Calculated properties

Sc6As2PSe3 (C2/m, no. 12)
functional: GGA-PBEsol
lowest zone-center optical phonon frequency (negative if imaginary): 90.60 cm-1